r2SCAN+rVV10 gives amorphous Ta2O5-doped TiO2 (6.4 mol% Ta2O5) (remark: a learned potential made the glass) an average Born dynamical charge of oxygen of -2.66 e, an average Born dynamical charge of tantalum of 6.56 e and an average Born dynamical charge of titanium of 5.36 e.